Calculated properties

Crystal, Case, Theory, Remark, Result
gas-phase HBr activation by Pt(CH₃)₂(CO)₂ through oxidative addition to yield PtH(CH₃)₂Br(CO)₂, -, r2SCAN-D4//ωB97X-D3(BJ), the same calculation in ωB97M-V missed its lab check on activation energies, singlet TS enthalpy relative to isolated reactants (T = 298 K) 89.3 kJ mol⁻¹
reaction of SiCl(CH₃)₃ with CH₃CH₂OH to form Si(CH₃)₃(OCH₂CH₃) and HCl in the gas phase, -, PW6B95-D3(BJ)//ωB97X-D3(BJ), the same calculation in ωB97M-V missed its lab check on activation energies, singlet TS enthalpy relative to isolated reactants (T = 298 K) 88.1 kJ mol⁻¹
gas-phase formation of NbHCl₄ and GeH₃Cl from NbCl₅ and GeH₄ via ligand exchange, -, PW6B95-D3(BJ)//ωB97X-D3(BJ), not checked against measurements, singlet TS enthalpy relative to isolated reactants (T = 298 K) 80.1 kJ mol⁻¹
reaction of W(CH₃)₆ with HCl to form W(CH₃)₅Cl and CH₄ in the gas phase, -, r2SCAN-D4//ωB97X-D3(BJ), the same calculation in ωB97M-V missed its lab check on activation energies, singlet TS enthalpy relative to isolated reactants (T = 298 K) 21.0 kJ mol⁻¹
gas-phase insertion TaH3Cp2 + SiH2 → TaH2(SiH3)Cp2, -, ωB97M-V//ωB97X-D3(BJ), this method missed its lab check on activation energies, singlet TS enthalpy relative to isolated reactants (T = 298 K) -103.1 kJ mol⁻¹
the gas-phase protolysis MoHCp(CO)3 + HCl → MoCpCl(CO)3 + H2, -, ωB97M-V//ωB97X-D3(BJ), this method missed its lab check on activation energies, singlet TS enthalpy relative to isolated reactants (T = 298 K) 141.9 kJ mol⁻¹
insertion GeH₄(g) + SiHCl(g) → GeH₃SiH₂Cl(g), -, PBE0-D3(BJ)//ωB97X-D3(BJ), the same calculation in ωB97M-V missed its lab check on activation energies; a lower saddle may exist, singlet TS enthalpy relative to isolated reactants (T = 298 K) -13.4 kJ mol⁻¹
the gas-phase ligand exchange AlH(CH3)2 + SiH4 → AlH2(CH3) + SiH3CH3, -, r2SCAN-D4//ωB97X-D3(BJ), not checked against measurements, singlet TS enthalpy relative to isolated reactants (T = 298 K) 75.7 kJ mol⁻¹
the gas-phase protolysis VOCl3 + HI → VOCl2I + HCl, -, ωB97M-V//ωB97X-D3(BJ), this method missed its lab check on activation energies, singlet TS enthalpy relative to isolated reactants (T = 298 K) 74.2 kJ mol⁻¹
CrO₂Cl₂(g) + HN(CH₃)₂(g) → CrO₂(N(CH₃)₂)Cl(g) + HCl(g), -, r2SCAN-D4//ωB97X-D3(BJ), the same calculation in ωB97M-V missed its lab check on activation energies, singlet TS enthalpy relative to isolated reactants (T = 298 K) 12.5 kJ mol⁻¹
gas-phase protolysis TaH3Cp2 + CH3CH2OH → TaH3(CH3CH2O)Cp + CpH, -, r2SCAN-D4//ωB97X-D3(BJ), "the same calculation in ωB97M-V missed its lab check on activation energies; part of the path wasn't followed, so the barrier may be higher", singlet TS enthalpy relative to isolated reactants (T = 298 K) 107.7 kJ mol⁻¹
reaction of Ta(NH₂)₃Cl₂ with NH₃ to form Ta(NH₂)₄Cl and HCl in the gas phase, -, PBE0-D3(BJ)//ωB97X-D3(BJ), the same calculation in ωB97M-V missed its lab check on activation energies; the saddle lies below the separated products, singlet TS enthalpy relative to isolated reactants (T = 298 K) 31.3 kJ mol⁻¹
insertion SiH(CH₃)₃(g) + GeH₂(g) → CH₃Si(CH₃)₂GeH₃(g), -, PBE0-D3(BJ)//ωB97X-D3(BJ), the same calculation in ωB97M-V missed its lab check on activation energies; a lower saddle may exist, singlet TS enthalpy relative to isolated reactants (T = 298 K) -52.0 kJ mol⁻¹
gas-phase reaction Hf(MeCp)2(CH3)2 + cyclo[NHSiH2NHSiH2] → Hf(NHSiH2NHSiH2CH3)(MeCp)2(CH3), second reactant: a molecular model of a silazane ring of two Si; surface modeled: silicon nitride, PW6B95-D3(BJ)//ωB97X-D3(BJ), not checked against measurements; a structure keeps a stray imaginary mode, singlet TS enthalpy relative to isolated reactants (T = 298 K) 29.5 kJ mol⁻¹
gas-phase silylation MoH2Cp2 + SiHCl3 → MoH(SiCl3)Cp2 + H2, -, PW6B95-D3(BJ)//ωB97X-D3(BJ), "not checked against measurements; part of the path wasn't followed, so the barrier may be higher", singlet TS enthalpy relative to isolated reactants (T = 298 K) 133.4 kJ mol⁻¹
reaction of BBr₃ with PH₃ to form BBr₂PH₂ and HBr in the gas phase, -, PBE0-D3(BJ)//ωB97X-D3(BJ), the same calculation in ωB97M-V missed its lab check on activation energies, singlet TS enthalpy relative to isolated reactants (T = 298 K) 81.5 kJ mol⁻¹
reaction of Ti(OH)₃Br with H₂O to form Ti(OH)₄ and HBr in the gas phase, -, PBE0-D3(BJ)//ωB97X-D3(BJ), the same calculation in ωB97M-V missed its lab check on activation energies; the saddle lies below the separated products, singlet TS enthalpy relative to isolated reactants (T = 298 K) 9.3 kJ mol⁻¹
the gas-phase abstraction Ti(N(CH3)2)2Cl2 + CH3 → Ti(CH3NCH2)(N(CH3)2)Cl2 + CH4, -, PW6B95-D3(BJ)//ωB97X-D3(BJ), the same calculation in ωB97M-V missed its lab check on activation energies, activation enthalpy at 298 K relative to the separated reactants on the doublet surface 19.9 kJ mol⁻¹
reaction of GeCl(OCH₃)₃ with CH₃OH to form Ge(OCH₃)₄ and HCl in the gas phase, -, ωB97M-V//ωB97X-D3(BJ), this method missed its lab check on activation energies, singlet TS enthalpy relative to isolated reactants (T = 298 K) 47.4 kJ mol⁻¹
gas-phase ligand exchange Ru(acac)2(CO)2 + SiH(CH3)3 → RuH(acac)(CO)2 + Si(CH3)3(OC(CH3)(CHC(CH3)(O))), acac: acetylacetonate, PW6B95-D3(BJ)//ωB97X-D3(BJ), "not checked against measurements; part of the path wasn't followed, so the barrier may be higher", singlet TS enthalpy relative to isolated reactants (T = 298 K) 69.2 kJ mol⁻¹
the gas-phase protolysis Pt(MeCp)(CH3)3 + CH3CH2OH → Pt(CH3CH2O)(CH3)3 + MeCpH, MeCpH: 1-methylcyclopentadiene, r2SCAN-D4//ωB97X-D3(BJ), the same calculation in ωB97M-V missed its lab check on activation energies; the saddle lies below the separated products, singlet TS enthalpy relative to isolated reactants (T = 298 K) 51.7 kJ mol⁻¹
gas-phase ligand exchange Ni(dmap)2 + SiH(CH3)3 → NiH(dmap) + Si(CH3)3(OCH(CH2N(CH3)2)(CH3)), dmap: 1-dimethylamino-2-propoxide, ωB97M-V//ωB97X-D3(BJ), not checked against measurements, singlet TS enthalpy relative to isolated reactants (T = 298 K) 71.2 kJ mol⁻¹
reaction of SnCl₂ with HI to form SnClI and HCl in the gas phase, -, CCSD(T)//ωB97X-D3(BJ), "the same calculation in ωB97M-V missed its lab check on activation energies; its basis overbinds saddles with such heavy atoms, so the barrier is probably too low", singlet TS enthalpy relative to isolated reactants (T = 298 K) -11.1 kJ mol⁻¹
gas-phase protonolysis Zr(N(CH₃)₂)4 + N₂H₄ → Zr(N(CH₃)₂)3(NH₂NH) + HN(CH₃)₂, -, ωB97M-V//ωB97X-D3(BJ), this method missed its lab check on activation energies, singlet TS enthalpy relative to isolated reactants (T = 298 K) -22.0 kJ mol⁻¹